Simulation summary

HSE06 predicts that Rb2TeO4 (I4/mmm) has an elastic stiffness c13 of 20.96 GPa, an elastic stiffness c33 of 59.51 GPa, an elastic stiffness c44 of 16.77 GPa, a VRH Poisson's ratio of 0.231, a longitudinal sound speed in the polycrystalline material of 4.475 km s⁻¹ and a v_t (polycrystal) of 2.647 km s⁻¹.
rVV10 predicts that Sc2BiSbSe4Te2 (Cm) (remark: doubtful) has a conduction-band effective mass of 0.99 m0.
r²SCAN gives Zn2HgCa3Te6 (P3m1) a conduction-band effective mass of 0.14 m0.
r²SCAN predicts that Co5AlTa2 (C222) (uniaxial strain ∥ [100]: +2.4%) has a lowest ω_opt(Γ) (< 0 if imaginary) of 93.41 cm^-1.
r²SCAN gives InTlBi2 (I-42d) a volume per atom of 39.9 Å3/atom.
r2SCAN+rVV10 gives InLiCs2F6 (P-3m1) ([11-20], [0001] shear strain component = +1.5%) a calculated energy gap of 6.56 eV.
HSE06 predicts that Sn4SSe3 (R-3m) (uniaxial strain ∥ [1-100]: -1.2%) has a volume per atom of 26.3 Å3/atom.
rev-vdW-DF2 gives AgTiZr (I4mm) (uniaxial strain ∥ [100]: +2%) an average DOS within approximately ±0.2 eV of the Fermi level of 0.693 states/eV per atom, a mean Fermi velocity ⟨v_F⟩ of 3.224 10⁵ m/s, an elastic strain energy of 2.190 meV/atom and a uniaxial stress (tension positive) of 1.962 GPa.
GGA-PBEsol gives NiAs-type SnPt (ε_biax = +0.8% in the (11-20) plane) an average DOS within approximately ±0.2 eV of the Fermi level of 0.371 states/eV per atom, a mean Fermi velocity ⟨v_F⟩ of 9.612 10⁵ m/s, an elastic strain energy of 1.529 meV/atom and a mean in-plane normal stress in the tension-positive convention of 1.512 GPa.
GAM predicts that Cs3AsO4 (P63) (remark: doubtful: it includes the strain energy of another functional's geometry) has a formation energy from the elements of -1.50 eV atom⁻¹. Experimentally, Cs3AsO4 (phase not stated) has a formation enthalpy of -1668.5 kJ/mol, or -2.1616 eV/atom (298.15 K).
r²SCAN predicts that HfPbK2Te4 (P2/m) has a ⟨d_NN⟩ (Hf site, 6-fold coordination) of 2.947 Å.
HSE06 gives Zn3Pd (I4/mmm) an average DOS within approximately ±0.2 eV of the Fermi level of 0.190 states/eV per atom and a mean Fermi velocity ⟨v_F⟩ of 11.44 10⁵ m/s.
WC predicts that GaNa2I3 (Immm) (remark: doubtful) has a conduction-band effective mass of 0.32 m0.
GGA-PBEsol gives AgTaO3 (R-3c) a calculated energy gap of 1.76 eV.
HISS predicts that Cd2Al (P-62m) (on the lattice of Ag2Al) (remark: doubtful: differences from other cells or methods may come from unequal k-meshes, smearings or other settings) has an average DOS within approximately ±0.2 eV of the Fermi level of 0.295 states/eV per atom.
r2SCAN+D3(BJ) predicts that SnMgCuNaSe4 (I-4) has a calculated smallest direct gap of 0.716 eV.
r²SCAN gives B4AlSb3As2 (Imm2) (uniaxial strain ∥ [001]: +2.25%) an average DOS within approximately ±0.2 eV of the Fermi level of 0.063 states/eV per atom, an elastic strain energy of 4.157 meV/atom and a uniaxial stress (tension positive) of 3.293 GPa.
GGA-PBEsol gives AlPdMg4 (I422) a lowest ω_opt(Γ) (< 0 if imaginary) of 114.8 cm^-1, an ab-plane electron-phonon resistivity at 300 K of 7.647 μΩ cm, a c-axis resistivity due to electron-phonon scattering at 300 K of 7.687 μΩ cm, an electron-phonon coupling parameter of 0.235 and an electron mean free path (EMFP) at 300 K of 18.34 nm.
r²SCAN gives SnSi4Ge2C (Pm) an a-axis lattice constant of 6.211 Å, a b of 3.780 Å, a c-axis lattice parameter of 6.643 Å, a theoretical density of 4.135 g/cm3, an average nearest-neighbor distance of 2.183 Å and a lattice angle β of the conventional cell of 90.14 deg.
r²SCAN gives TaP (I41md) (uniaxial strain ∥ [110]: -2.4%) a mean transverse normal strain of 0.600 %.
HSE06 gives GaInAg2Te4 (I-4) (at p = 8 GPa) a volume per atom of 28.4 Å3/atom.
PBE0 gives Al2CO (R-3m) (ε_biax = +1.5% in the (10-10) plane) a calculated smallest direct gap of 2.256 eV.
LDA gives wolframite-type TaScO4 (P2/c) (uniaxial strain ∥ [010]: -1%) an elastic strain energy of 0.682 meV/atom and a uniaxial stress (tension positive) of -1.629 GPa.
r²SCAN gives Sn5Ni4Ge3 (P-43m) a calculated energy gap of 0.00 eV.